Calculated properties

With r2SCAN+rVV10, we obtain for the (100) face of As4Te4 (space group P21/c, monoclinic) a surface energy per unit area of 0.25 J m⁻².
Calculations on the (133) face of orthorhombic Mn2B (space group Fddd, orthorhombic) with r2SCAN yield a surface energy per unit area of 2.54 J m⁻².
Calculations on the (10-15) face of ordered InTe0.5Se0.5 (space group P-6m2, hexagonal) with r2SCAN+rVV10 yield a surface energy per unit area of 0.45 J m⁻².
Calculations on the (10-17) face of Nb2Mn3Be (space group R-3m, rhombohedral) (spin polarization neglected) with PBEsol yield a surface energy per unit area of 3.25 J m⁻².